DFT results

We ran r²SCAN on AlB2 in P6/mmm and found that its ρ0 × λ (∥ c) is 6.741 10⁻¹⁶ Ω m².

When LiAg in P4/mmm (1 + 1 superlattice) is calculated with PBEsol, the ρ0 × λ (∥ c) is 9.995 10⁻¹⁶ Ω m².

When tetragonal Ti2TaRu3 in P4/mmm is calculated with r²SCAN, the ρ0 × λ (∥ c) is 20.38 10⁻¹⁶ Ω m², the VRH Poisson's ratio is 0.303, the polycrystalline longitudinal elastic wave velocity vl is 5.973 km/s, the polycrystalline shear wave velocity is 3.177 km/s and the elastic Debye temperature θD is 430.2 K.

When TaNbN2 in P4/mmm is calculated with PBEsol, the ρ0 × λ (∥ c) is 5.082 10⁻¹⁶ Ω m².

When SrCu2Sb2 in P-3m1 is calculated with PBEsol, the ρ0 × λ (∥ c) is 21.69 10⁻¹⁶ Ω m².

When tetragonal VPdSi in P4/nmm is calculated with PBEsol, the ρ0 × λ (∥ c) is 30.80 10⁻¹⁶ Ω m².

When tetragonal Ti2VCN2 in I4mm is calculated with r²SCAN, the ρ0 × λ (∥ c) is 17.48 10⁻¹⁶ Ω m².

We ran r²SCAN on rhombohedral rhenium diboride in R-3m and found that its ρ0 × λ (∥ c) is 12.68 10⁻¹⁶ Ω m².